Relaxed structures from a DFT study of an O vacancy holding one H in amorphous In-Ti oxide (In:Ti = 5:1)

They can include metastable forms and reference structures, such as a clean host or a free molecule. Learned potentials proposed many of the starting structures, and made any amorphous part.

A periodic cell (HIn50O94Ti10, charge +1), relaxed in r2SCAN:
155
Lattice="12.6087 0 0 0 12.6087 0 0 0 12.6087" pbc="T T T"
In 4.725 3.649 0.078
O 8.52 9.725 0.137
In 11.958 2.087 0.305
O 10.696 0.114 0.359
In 2.723 0.641 0.353
O 0.036 4.204 0.391
O 6.672 7.126 0.388
O 1.069 9.75 0.383
O 6.715 3.715 0.744
In 12.335 11.309 0.738
O 11.426 6.957 0.772
In 3.072 9.941 0.844
O 6.505 0.321 0.897
In 8.65 0.16 1.053
O 0.721 0.604 1.056
O 1.874 6.877 1.247
O 3.953 2.024 1.264
O 4.533 5.557 1.411
In 7.985 6.131 1.566
O 10.994 9.941 1.639
O 8.647 2.131 1.68
In 1.645 4.663 1.67
Ti 9.208 9.689 1.797
O 5.545 9.781 1.916
O 3.169 11.875 1.979
O 9.924 5.214 2.051
In 5.26 11.905 2.116
O 11.478 2.22 2.353
O 8.827 7.961 2.422
In 6.706 2.493 2.474
O 8.585 11.362 2.568
Ti 11.375 6.543 2.723
O 0.441 11.053 2.922
O 1.651 2.936 2.98
In 9.923 3.332 2.961
O 2.957 9.328 2.977
O 12.592 5.319 3.106
Ti 4.789 5.506 3.144
O 12.55 8.084 3.067
O 6.703 5.872 3.184
O 5.079 3.647 3.316
In 2.099 7.433 3.303
O 5.603 0.943 3.378
In 0.233 1.072 3.364
In 3.596 2.112 3.366
O 2.745 5.331 3.474
Ti 11.888 9.734 3.546
Ti 5.049 9.197 3.638
O 4.418 7.408 3.852
In 2.38 11.175 3.858
O 8.033 3.379 3.975
O 10.007 9.763 4.051
O 4.669 11.044 4.103
O 2.143 0.658 4.253
O 10.517 6.757 4.328
O 6.692 8.922 4.402
O 11.464 12.492 4.516
In 1.157 4.291 4.595
In 8.76 8.024 4.562
In 9.464 11.776 4.565
O 8.401 0.907 4.944
H 12.595 2.481 4.932
In 7.084 4.93 5.017
O 10.332 3.516 5.156
In 5.501 0.082 5.256
O 12.453 9.682 5.301
O 5.091 5.294 5.375
O 1.95 7.153 5.39
O 4.277 1.849 5.511
Ti 8.755 2.484 5.659
O 8.392 6.237 5.856
O 4.231 9.251 6.006
In 4.054 7.067 6.085
O 1.855 11.296 6.051
O 2.162 3.384 6.197
O 12.424 4.696 6.208
In 10.532 5.696 6.165
O 6.886 11.559 6.233
In 12.251 11.582 6.333
In 2.442 0.939 6.38
In 4.246 3.714 6.435
In 6.579 9.489 6.454
Ti 11.744 2.621 6.561
O 7.41 3.395 6.566
In 0.53 8.083 6.564
O 8.538 8.738 6.551
O 10.021 11.459 6.653
O 0.114 0.999 6.897
O 4.174 12.084 6.865
O 10.019 1.983 7.023
O 11.195 7.659 7.102
Ti 3.156 10.304 7.067
O 3.43 5.525 7.402
O 5.912 7.622 7.394
In 10.059 9.535 7.713
In 1.405 4.651 7.804
O 1.995 8.968 7.76
In 8.015 6.806 7.937
In 9.31 0.248 8.077
O 11.98 10.277 8.131
O 9.826 5.527 8.156
In 5.95 12.017 8.18
O 2.432 1.585 8.303
O 12.268 3.228 8.257
O 7.385 0.985 8.354
O 5.021 3.322 8.389
O 0.808 6.617 8.433
O 6.746 10.093 8.532
In 7.114 3.159 8.661
O 4.024 10.33 8.73
O 6.775 5.44 9.107
In 4.433 5.306 9.237
In 11.214 6.838 9.167
O 9.273 8.179 9.228
In 5.23 8.684 9.181
In 0.628 1.202 9.302
O 1.209 11.762 9.26
O 10.856 1.009 9.443
O 3.663 7.342 9.508
O 9.345 11.149 9.452
O 2.512 4.129 9.595
Ti 1.873 7.823 9.569
O 4.85 0.158 9.745
In 3.823 2.113 9.757
Ti 0.169 10.252 9.825
In 10.747 3.23 9.875
O 8.631 3.235 10
O 12.343 8.338 10.243
In 3.088 11.558 10.213
O 1.907 9.518 10.329
In 8.068 9.724 10.288
O 11.605 5.204 10.515
O 6.683 8.106 10.526
O 2.424 1.015 10.944
O 0.05 2.491 10.861
In 10.18 12.374 10.964
In 1.077 4.431 11.113
O 5.451 2.343 11.153
In 6.971 6.114 11.166
O 1.678 6.683 11.156
O 11.878 11.075 11.172
O 4.959 5.38 11.258
O 6.478 10.738 11.283
In 6.141 0.22 11.439
O 8.299 0.73 11.592
In 8.22 2.963 12.082
O 10.305 3.093 12.079
O 8.627 5.334 12.186
O 3.788 11.512 12.156
In 3.526 6.561 12.411
O 4.138 8.537 12.368
O 2.724 4.372 12.495
In 10.733 5.162 12.513
In 0.429 7.868 12.468
In 6.21 9.084 12.595

A periodic cell (HIn50O94Ti10, charge +1), relaxed in HSE06:
155
Lattice="12.6087 0 0 0 12.6087 0 0 0 12.6087" pbc="T T T"
In 4.703 3.621 0.072
O 10.678 0.102 0.347
In 2.698 0.614 0.336
In 11.947 2.073 0.315
O 8.469 9.788 0.282
O 0.038 4.19 0.391
O 6.726 7.166 0.368
O 1.047 9.733 0.374
O 6.68 3.632 0.719
In 12.312 11.293 0.74
O 11.438 6.93 0.783
In 3.047 9.923 0.83
O 6.496 0.245 0.878
O 0.703 0.582 1.041
In 8.633 0.155 1.058
O 1.873 6.869 1.247
O 3.889 2.012 1.255
O 4.549 5.569 1.409
In 8.01 6.187 1.577
O 8.632 2.119 1.702
In 1.635 4.662 1.673
O 10.994 9.938 1.665
Ti 9.21 9.723 1.873
O 5.552 9.783 1.925
O 3.161 11.85 1.96
O 9.929 5.215 2.065
In 5.235 11.9 2.114
O 11.465 2.217 2.356
In 6.707 2.51 2.497
O 8.828 7.976 2.466
O 8.638 11.419 2.619
Ti 11.385 6.526 2.734
O 0.451 10.991 2.921
O 1.643 2.959 3.013
In 9.91 3.329 2.958
O 2.964 9.316 2.969
O 12.598 5.317 3.116
Ti 4.8 5.499 3.124
O 12.552 8.06 3.079
O 6.71 5.831 3.159
O 5.055 3.641 3.283
In 2.114 7.429 3.293
O 5.595 0.941 3.365
In 0.236 1.139 3.404
In 3.583 2.116 3.352
O 2.755 5.338 3.454
Ti 11.903 9.709 3.548
Ti 5.048 9.194 3.615
O 4.437 7.4 3.844
In 2.368 11.171 3.837
O 8.031 3.381 3.991
O 10.029 9.777 4.061
O 4.644 11.031 4.093
O 2.146 0.654 4.242
O 10.529 6.748 4.329
O 6.669 8.933 4.396
O 11.523 12.498 4.522
In 1.182 4.336 4.613
In 8.785 8.04 4.579
In 9.53 11.811 4.566
O 8.481 0.935 4.977
H 12.606 2.49 4.961
In 7.103 4.948 5.016
In 5.447 0.066 5.232
O 10.341 3.518 5.152
O 12.45 9.677 5.307
O 5.106 5.27 5.362
O 1.96 7.131 5.376
O 4.261 1.854 5.502
Ti 8.791 2.507 5.671
O 8.397 6.261 5.854
O 4.217 9.234 6.032
O 1.863 11.294 6.044
In 4.073 7.05 6.064
O 2.176 3.422 6.205
O 12.426 4.688 6.216
In 10.545 5.702 6.162
O 6.843 11.582 6.213
In 12.274 11.58 6.336
In 2.445 0.927 6.375
In 4.255 3.713 6.443
In 6.579 9.507 6.429
In 0.548 8.077 6.538
O 8.542 8.784 6.525
Ti 11.765 2.622 6.588
O 7.456 3.429 6.576
O 10.045 11.476 6.655
O 0.123 1.004 6.903
O 4.159 12.083 6.866
O 10.046 2.007 7.041
O 11.224 7.662 7.096
Ti 3.146 10.286 7.066
O 3.465 5.528 7.406
O 5.934 7.631 7.374
O 1.979 8.966 7.743
In 10.088 9.527 7.675
In 1.419 4.655 7.811
In 8.014 6.812 7.933
In 9.331 0.263 8.074
O 9.831 5.571 8.139
O 11.971 10.296 8.149
In 5.955 12.058 8.145
O 7.406 0.999 8.34
O 2.439 1.575 8.294
O 12.276 3.227 8.268
O 5.039 3.325 8.392
O 0.816 6.604 8.434
O 6.682 10.114 8.491
In 7.141 3.178 8.65
O 3.982 10.311 8.723
O 6.789 5.455 9.119
In 5.203 8.666 9.138
In 11.234 6.825 9.152
O 9.244 8.211 9.178
In 0.654 1.203 9.326
In 4.427 5.298 9.251
O 1.181 11.765 9.313
O 9.313 11.178 9.449
O 10.846 1.007 9.467
O 3.642 7.339 9.5
O 2.502 4.135 9.597
Ti 1.857 7.815 9.571
O 4.866 0.131 9.739
In 3.837 2.086 9.738
Ti 0.148 10.241 9.836
In 10.757 3.204 9.901
O 8.638 3.242 10.009
O 12.329 8.321 10.224
In 8.005 9.739 10.168
In 3.081 11.553 10.195
O 1.875 9.497 10.31
O 11.594 5.191 10.52
O 6.657 8.117 10.495
O 2.436 1.017 10.93
O 0.052 2.483 10.874
In 10.162 12.359 10.966
In 1.078 4.421 11.123
O 5.4 2.313 11.156
In 6.967 6.133 11.17
O 1.675 6.692 11.16
O 11.841 11.035 11.174
O 4.962 5.383 11.261
O 6.509 10.738 11.269
In 6.158 0.218 11.427
O 8.29 0.747 11.607
In 8.225 2.962 12.088
O 10.305 3.092 12.097
O 3.725 11.482 12.136
O 8.611 5.329 12.214
In 3.527 6.559 12.418
O 4.156 8.525 12.41
O 2.723 4.389 12.506
In 10.727 5.154 12.516
In 0.427 7.849 12.479
In 6.232 9.113 12.596

A periodic cell (HIn50O94Ti10, charge -1), relaxed in r2SCAN:
155
Lattice="12.6087 0 0 0 12.6087 0 0 0 12.6087" pbc="T T T"
In 6.26 9.067 0.05
In 4.73 3.687 0.06
In 12.048 2.06 0.241
In 2.783 0.675 0.261
O 0.1 4.187 0.349
O 1.064 9.775 0.347
O 8.473 9.759 0.265
O 10.653 0.11 0.421
O 6.807 7.119 0.402
O 0.772 0.53 0.632
O 6.732 3.724 0.684
O 11.415 6.953 0.786
In 3.07 9.989 0.797
In 12.34 11.338 0.823
O 6.473 0.337 0.869
In 8.61 0.074 1.064
O 1.861 6.968 1.188
O 3.857 2.128 1.251
O 4.667 5.654 1.34
O 8.633 2.092 1.581
In 8.075 6.058 1.582
In 1.626 4.721 1.686
O 10.928 10.052 1.771
Ti 9.177 9.672 1.945
O 5.6 9.801 1.94
O 3.205 11.919 1.908
O 9.967 5.091 2.057
In 5.29 11.918 2.139
O 11.737 2.3 2.284
In 6.717 2.522 2.419
O 8.966 7.851 2.42
O 8.434 11.354 2.651
Ti 11.383 6.682 2.784
In 9.98 3.149 2.878
O 3.024 9.418 2.949
O 0.506 10.956 2.894
O 0.062 5.465 3.09
Ti 4.859 5.612 3.078
O 12.462 8.168 3.126
O 1.752 3.219 3.212
O 5.119 3.73 3.246
O 6.798 5.924 3.23
In 2.018 7.628 3.19
O 5.56 1.028 3.332
O 2.871 5.561 3.305
In 3.624 2.199 3.382
Ti 5.098 9.251 3.668
Ti 11.76 10.011 3.73
O 4.547 7.477 3.835
In 2.377 11.3 3.779
O 8.061 3.382 3.915
In 0.236 1.846 3.994
H 9.919 1.712 4.109
O 9.785 9.669 4.094
O 4.724 11.134 4.097
O 2.189 0.754 4.248
O 10.495 6.678 4.397
O 6.759 8.953 4.412
O 11.283 11.81 4.495
In 8.717 7.88 4.592
In 1.387 4.907 4.697
In 9.161 11.642 4.745
O 7.951 0.792 5
In 7.077 4.85 5.023
In 5.669 0.164 5.232
O 2.058 7.149 5.256
O 5.085 5.282 5.365
O 12.427 9.528 5.404
O 4.334 1.899 5.537
Ti 8.778 2.326 5.474
O 10.479 3.615 5.53
O 8.364 6.145 5.92
O 4.265 9.259 5.914
In 4.115 7.083 6.043
O 1.872 11.269 6
O 2.071 3.544 6.139
O 0.08 5.556 6.218
O 6.913 11.443 6.231
In 10.545 5.636 6.264
In 2.543 0.828 6.357
In 12.206 11.437 6.417
O 7.538 3.329 6.512
In 4.165 3.745 6.45
In 0.493 7.803 6.518
In 6.585 9.414 6.487
Ti 11.606 2.376 6.563
O 8.5 8.596 6.648
O 9.959 1.542 6.758
O 9.889 11.333 6.774
O 4.228 12.08 6.792
O 0.074 0.811 7.007
Ti 3.131 10.225 6.992
O 11.149 7.685 7.252
O 3.417 5.589 7.4
O 5.847 7.61 7.429
O 2.021 8.867 7.639
In 1.356 4.689 7.816
In 10.028 9.461 7.781
O 12.133 3.366 8.024
In 8.037 6.779 7.969
In 5.919 11.963 8.146
In 9.228 0.157 8.174
O 2.434 1.682 8.19
O 11.924 10.287 8.249
O 9.831 5.508 8.27
O 7.323 0.946 8.39
O 5.051 3.356 8.36
In 7.155 3.146 8.579
O 0.8 6.642 8.57
O 6.766 10.075 8.57
O 4.022 10.315 8.653
O 6.794 5.433 9.109
In 4.473 5.34 9.207
In 5.24 8.708 9.232
O 1.22 11.744 9.238
In 0.676 1.165 9.266
In 11.189 6.871 9.267
O 9.256 8.163 9.344
O 10.802 1.06 9.42
O 3.692 7.355 9.546
O 2.534 4.163 9.567
Ti 1.909 7.822 9.57
O 9.344 11.147 9.588
O 4.841 0.148 9.7
In 3.844 2.127 9.688
In 10.757 3.303 9.83
Ti 0.141 10.258 9.897
O 8.637 3.198 9.964
In 3.09 11.548 10.156
O 1.918 9.526 10.282
O 12.285 8.384 10.364
In 8.067 9.717 10.361
O 11.627 5.229 10.557
O 6.679 8.088 10.564
O 0.082 2.573 10.694
O 2.451 1.045 10.832
In 10.21 12.447 11.009
In 1.117 4.486 11.093
O 5.392 2.32 11.159
O 4.981 5.4 11.234
In 7.008 6.093 11.188
O 1.692 6.715 11.152
O 11.883 11.136 11.209
O 6.454 10.72 11.302
In 6.127 0.21 11.406
O 8.277 0.715 11.587
O 10.369 3.046 12.038
In 8.269 2.925 12.06
O 3.801 11.527 12.084
O 8.676 5.269 12.156
In 3.534 6.6 12.394
O 4.181 8.567 12.382
O 2.747 4.468 12.513
In 0.387 7.895 12.459
In 10.776 5.116 12.58

A periodic cell (HIn50O94Ti10, charge -1), relaxed in HSE06:
155
Lattice="12.6087 0 0 0 12.6087 0 0 0 12.6087" pbc="T T T"
In 4.716 3.649 0.038
In 6.281 9.134 0.049
In 2.754 0.642 0.229
In 12.039 2.038 0.268
O 0.109 4.169 0.346
O 6.933 7.226 0.336
O 10.614 0.084 0.445
O 1.032 9.749 0.362
O 8.388 10.065 0.54
O 0.741 0.482 0.553
O 6.702 3.628 0.649
O 6.448 0.204 0.823
O 11.423 6.933 0.809
In 3.042 9.96 0.782
In 12.303 11.31 0.841
In 8.556 12.572 1.08
O 3.793 2.108 1.221
O 1.863 6.97 1.174
O 4.712 5.684 1.306
O 8.603 2.015 1.597
In 8.12 6.133 1.576
In 1.623 4.72 1.681
O 5.568 9.792 1.937
O 10.908 10.106 1.893
O 3.176 11.895 1.877
O 9.961 5.069 2.053
Ti 9.158 9.754 2.125
In 5.242 11.909 2.129
O 11.754 2.285 2.307
In 6.735 2.551 2.441
O 8.959 7.9 2.458
In 9.959 3.104 2.825
Ti 11.426 6.704 2.804
O 8.435 11.438 2.835
O 3.011 9.416 2.95
O 0.495 10.986 2.929
Ti 4.868 5.615 3.03
O 0.095 5.484 3.094
O 1.76 3.233 3.223
O 5.099 3.735 3.186
O 6.801 5.896 3.17
In 2.014 7.628 3.17
O 12.468 8.168 3.162
O 5.566 1.034 3.282
O 2.889 5.564 3.263
In 3.628 2.206 3.351
Ti 5.089 9.241 3.645
O 4.558 7.469 3.798
Ti 11.743 10.098 3.797
In 2.378 11.309 3.761
O 8.074 3.405 3.921
In 0.251 1.891 4.038
O 4.722 11.136 4.074
O 2.222 0.759 4.247
H 9.946 1.767 4.153
O 9.777 9.685 4.185
O 10.508 6.669 4.392
O 6.74 8.929 4.38
In 8.742 7.884 4.612
O 11.259 11.798 4.57
In 1.427 4.925 4.689
In 9.094 11.661 4.871
In 7.097 4.888 4.991
O 7.941 0.889 5.055
In 5.741 0.168 5.167
O 2.076 7.128 5.229
O 5.105 5.276 5.329
O 12.446 9.562 5.442
O 4.385 1.928 5.502
Ti 8.796 2.392 5.504
O 10.491 3.626 5.601
O 8.367 6.171 5.9
O 4.265 9.244 5.886
In 4.134 7.068 6.006
O 1.916 11.305 6.039
O 2.119 3.582 6.14
O 7.019 11.419 6.117
O 0.105 5.56 6.207
In 2.675 0.812 6.323
In 10.566 5.643 6.257
In 4.204 3.757 6.439
In 6.572 9.419 6.429
O 7.566 3.402 6.522
In 0.506 7.794 6.478
In 12.219 11.449 6.478
Ti 11.602 2.376 6.609
O 8.484 8.608 6.649
O 4.357 12.096 6.73
O 9.943 1.577 6.799
O 9.914 11.348 6.84
Ti 3.117 10.174 6.97
O 12.601 0.803 7.103
O 11.182 7.676 7.237
O 3.465 5.592 7.394
O 5.843 7.62 7.387
O 2.031 8.838 7.575
In 10.066 9.432 7.726
In 1.372 4.698 7.799
In 8.031 6.788 7.948
O 12.139 3.367 8.043
In 5.967 12.027 8.084
In 9.264 0.192 8.218
O 2.465 1.594 8.166
O 9.821 5.562 8.241
O 11.925 10.262 8.289
O 7.349 0.974 8.365
O 5.068 3.354 8.356
O 6.665 10.104 8.482
In 7.187 3.19 8.574
O 0.799 6.627 8.569
O 3.948 10.306 8.62
O 6.808 5.44 9.099
In 4.468 5.323 9.214
In 5.179 8.688 9.161
In 0.701 1.163 9.273
In 11.193 6.847 9.257
O 9.245 8.19 9.291
O 1.153 11.739 9.364
O 10.778 1.049 9.501
O 2.516 4.154 9.546
O 3.663 7.336 9.538
Ti 1.881 7.778 9.591
O 9.282 11.182 9.605
O 4.865 0.101 9.679
In 3.875 2.087 9.652
In 10.771 3.257 9.883
Ti 0.103 10.224 9.941
O 8.649 3.201 9.978
In 3.078 11.544 10.129
In 7.974 9.714 10.157
O 1.873 9.48 10.252
O 12.265 8.33 10.381
O 6.646 8.079 10.463
O 11.607 5.204 10.566
O 0.094 2.554 10.704
O 2.48 1.05 10.805
O 5.358 2.283 11.144
In 1.121 4.455 11.096
In 10.174 12.399 11.053
O 4.997 5.396 11.225
In 7.013 6.115 11.175
O 1.691 6.695 11.155
O 6.478 10.689 11.248
O 11.791 11.026 11.251
In 6.146 0.191 11.377
O 8.255 0.713 11.598
In 8.273 2.881 12.074
O 10.368 3.035 12.081
O 3.735 11.485 12.056
O 8.655 5.263 12.178
In 3.542 6.598 12.391
O 4.199 8.557 12.405
O 2.757 4.481 12.514
In 0.377 7.871 12.461
In 10.769 5.104 12.595

A periodic cell (HIn50O94Ti10, charge +1), relaxed in r2SCAN:
155
Lattice="12.6087 0 0 0 12.6087 0 0 0 12.6087" pbc="T T T"
In 6.257 9.087 0.012
In 4.695 3.657 0.058
In 2.773 0.615 0.327
In 11.976 2.091 0.34
O 1.085 9.745 0.339
O 8.487 9.826 0.28
O 10.709 0.127 0.35
O 0.047 4.21 0.433
O 6.795 7.153 0.418
O 6.683 3.67 0.685
In 12.357 11.298 0.677
O 11.403 6.985 0.778
In 3.093 9.938 0.833
O 6.486 0.348 0.865
In 8.637 0.141 1.029
O 0.758 0.581 0.993
O 1.868 6.918 1.217
O 3.825 2.104 1.262
O 4.624 5.619 1.362
O 8.662 2.132 1.635
In 8.096 6.149 1.609
In 1.641 4.641 1.716
O 10.967 10.094 1.703
O 5.578 9.764 1.932
Ti 9.199 9.754 1.918
O 3.251 11.852 1.944
O 9.994 5.15 2.127
In 5.338 11.886 2.144
O 11.641 2.208 2.416
In 6.699 2.493 2.429
O 8.945 7.962 2.46
O 8.485 11.45 2.64
Ti 11.4 6.657 2.762
O 0.579 11.111 2.852
In 9.972 3.202 3.034
O 12.497 8.232 3.048
O 2.989 9.324 2.973
O 0.089 5.503 3.139
Ti 4.851 5.548 3.095
O 1.64 3.068 3.186
O 6.774 5.886 3.188
In 0.254 0.807 3.267
O 5.56 0.978 3.343
O 5.089 3.682 3.265
In 2.037 7.491 3.253
In 3.578 2.174 3.375
O 2.85 5.439 3.373
Ti 11.844 9.949 3.594
Ti 5.09 9.19 3.659
O 4.463 7.427 3.886
In 2.492 11.185 3.851
O 8.005 3.33 3.966
O 9.941 9.839 4.08
O 4.731 11.057 4.121
O 2.171 0.659 4.184
H 9.815 1.508 4.2
O 11.464 12.066 4.307
O 10.564 6.799 4.387
O 6.732 8.916 4.417
In 8.805 8.049 4.609
In 9.349 11.934 4.582
In 1.344 4.63 4.681
In 7.129 4.928 5.013
O 7.872 0.791 5.221
In 5.624 0.143 5.26
O 10.343 3.642 5.265
O 1.864 6.959 5.337
O 12.467 9.65 5.305
O 5.127 5.296 5.358
O 4.313 1.85 5.513
Ti 8.682 2.359 5.567
O 8.394 6.258 5.883
O 4.155 9.232 5.966
O 1.795 11.357 6.048
In 4.067 7.042 6.07
O 0.017 1.243 6.202
O 2.233 3.428 6.161
O 12.468 4.63 6.223
In 10.522 5.67 6.17
In 2.446 0.981 6.315
O 6.783 11.435 6.319
In 12.224 11.582 6.294
In 4.317 3.718 6.423
In 0.508 8.024 6.524
In 6.549 9.408 6.485
Ti 11.614 2.718 6.573
O 7.448 3.405 6.552
O 8.533 8.733 6.604
O 10.014 11.532 6.637
O 4.117 12.09 6.827
O 9.936 1.922 6.971
Ti 3.123 10.322 7.035
O 11.186 7.649 7.127
O 3.454 5.517 7.408
O 5.866 7.587 7.412
O 1.952 8.947 7.71
In 10.052 9.55 7.722
In 1.436 4.561 7.829
In 8.033 6.78 7.966
In 9.255 0.248 8.107
O 11.952 10.325 8.099
O 2.285 1.621 8.248
O 9.845 5.492 8.18
In 5.888 11.959 8.181
O 12.208 3.13 8.278
O 7.329 0.942 8.446
O 5.029 3.301 8.388
O 0.814 6.552 8.421
In 7.14 3.14 8.634
O 6.709 10.038 8.574
O 4.01 10.298 8.682
O 6.796 5.423 9.131
In 4.463 5.296 9.233
In 11.211 6.814 9.173
O 9.275 8.164 9.247
In 5.202 8.652 9.22
O 1.196 11.758 9.19
O 10.885 0.989 9.442
O 9.348 11.124 9.441
In 0.645 1.173 9.48
O 3.632 7.322 9.508
Ti 1.846 7.803 9.529
O 2.519 4.1 9.623
O 4.789 0.133 9.716
In 3.773 2.086 9.698
Ti 0.157 10.238 9.783
In 10.746 3.239 9.911
O 8.635 3.204 10.008
O 12.339 8.346 10.183
In 8.037 9.711 10.25
In 3.061 11.504 10.181
O 1.897 9.52 10.278
O 11.61 5.209 10.554
O 6.678 8.079 10.551
O 2.382 0.976 10.91
O 0.057 2.535 10.915
In 10.172 12.365 10.961
In 1.075 4.476 11.142
O 1.653 6.696 11.139
O 11.888 11.08 11.137
O 5.327 2.295 11.154
In 6.987 6.095 11.216
O 4.965 5.392 11.251
O 6.491 10.739 11.287
In 6.125 0.224 11.4
O 8.3 0.71 11.572
In 8.25 2.953 12.102
O 10.331 3.08 12.094
O 3.774 11.491 12.106
O 8.65 5.294 12.224
In 3.518 6.578 12.407
O 4.176 8.544 12.355
O 2.716 4.442 12.519
In 0.421 7.862 12.473
In 10.75 5.145 12.584

A periodic cell (HIn50O94Ti10, charge +1), relaxed in HSE06:
155
Lattice="12.6087 0 0 0 12.6087 0 0 0 12.6087" pbc="T T T"
In 4.682 3.628 0.05
In 6.265 9.119 0.012
O 10.686 0.113 0.337
In 2.749 0.592 0.313
In 11.97 2.082 0.346
O 1.059 9.724 0.347
O 0.055 4.203 0.431
O 6.859 7.204 0.386
O 8.442 9.932 0.426
O 6.658 3.591 0.667
In 12.32 11.272 0.657
O 6.481 0.26 0.842
O 11.413 6.965 0.791
In 3.064 9.921 0.83
In 8.618 0.117 1.039
O 0.732 0.544 0.968
O 3.783 2.083 1.245
O 1.874 6.912 1.225
O 4.643 5.63 1.361
In 8.112 6.193 1.615
O 8.654 2.11 1.655
In 1.645 4.651 1.715
O 10.966 10.109 1.743
O 5.575 9.765 1.94
O 3.239 11.834 1.931
Ti 9.201 9.789 1.999
O 10.005 5.146 2.136
In 5.309 11.884 2.141
O 11.652 2.189 2.419
In 6.712 2.515 2.456
O 8.941 7.978 2.492
O 8.527 11.496 2.708
Ti 11.41 6.642 2.773
O 0.576 11.101 2.868
In 9.979 3.189 3.031
O 2.987 9.316 2.978
O 0.104 5.514 3.148
Ti 4.856 5.541 3.079
O 12.487 8.226 3.067
In 0.234 0.755 3.249
O 1.667 3.107 3.185
O 5.071 3.679 3.233
O 6.782 5.848 3.164
O 5.569 0.979 3.325
In 2.037 7.489 3.256
In 3.569 2.176 3.353
O 2.866 5.462 3.369
Ti 5.092 9.19 3.643
Ti 11.852 9.941 3.606
In 2.491 11.186 3.841
O 4.499 7.427 3.884
O 8.02 3.339 3.979
O 9.965 9.837 4.103
O 4.713 11.056 4.111
O 2.15 0.664 4.167
H 9.842 1.546 4.223
O 11.472 12.07 4.33
O 10.57 6.782 4.383
O 6.722 8.936 4.406
In 8.826 8.053 4.621
In 9.368 11.953 4.616
In 1.366 4.633 4.68
In 7.149 4.941 5.009
In 5.608 0.141 5.233
O 7.907 0.818 5.239
O 10.358 3.647 5.287
O 5.145 5.27 5.347
O 1.877 6.963 5.333
O 12.473 9.66 5.312
O 4.304 1.851 5.495
Ti 8.706 2.372 5.575
O 8.398 6.276 5.879
In 4.098 7.03 6.05
O 4.144 9.225 5.984
O 1.806 11.364 6.051
O 0.018 1.247 6.236
O 2.256 3.454 6.172
O 12.488 4.616 6.224
In 10.535 5.664 6.164
In 2.455 0.971 6.303
O 6.768 11.457 6.292
In 12.235 11.585 6.3
In 4.329 3.713 6.427
In 0.525 8.031 6.508
In 6.555 9.428 6.458
Ti 11.627 2.717 6.591
O 7.484 3.428 6.559
O 8.538 8.768 6.581
O 10.025 11.54 6.649
O 4.121 12.09 6.82
O 9.95 1.922 6.973
Ti 3.119 10.31 7.032
O 11.216 7.65 7.116
O 3.494 5.524 7.407
O 5.882 7.601 7.382
O 1.942 8.953 7.7
In 10.076 9.537 7.694
In 1.455 4.582 7.82
In 8.036 6.782 7.957
In 9.267 0.26 8.11
O 11.944 10.343 8.11
In 5.885 11.997 8.147
O 2.301 1.588 8.242
O 9.851 5.531 8.159
O 12.194 3.128 8.289
O 7.34 0.952 8.437
O 5.044 3.304 8.389
O 0.826 6.546 8.424
O 6.641 10.059 8.529
In 7.163 3.153 8.625
O 3.967 10.289 8.677
O 6.808 5.44 9.135
In 4.459 5.29 9.244
In 11.234 6.796 9.153
O 9.246 8.187 9.202
In 5.172 8.636 9.168
O 1.153 11.769 9.264
O 9.313 11.143 9.437
O 10.865 0.988 9.469
In 0.666 1.19 9.49
O 3.61 7.321 9.505
Ti 1.829 7.801 9.536
O 2.503 4.102 9.614
O 4.803 0.106 9.719
In 3.79 2.063 9.682
Ti 0.132 10.226 9.792
In 10.75 3.213 9.936
O 8.638 3.214 10.019
O 12.332 8.329 10.145
In 7.979 9.714 10.139
In 3.047 11.503 10.166
O 1.862 9.507 10.266
O 6.644 8.089 10.512
O 11.601 5.198 10.558
O 2.399 0.992 10.902
O 0.057 2.527 10.928
In 10.147 12.349 10.962
In 1.076 4.47 11.146
O 1.648 6.706 11.147
O 11.828 11.016 11.14
O 5.297 2.27 11.151
In 6.988 6.117 11.212
O 4.973 5.392 11.251
O 6.522 10.733 11.271
In 6.149 0.221 11.386
O 8.291 0.723 11.586
In 8.256 2.944 12.113
O 10.331 3.081 12.114
O 3.698 11.458 12.093
O 8.634 5.29 12.252
In 3.527 6.575 12.414
O 4.184 8.532 12.403
O 2.723 4.457 12.522
In 0.429 7.837 12.497
In 10.746 5.139 12.588
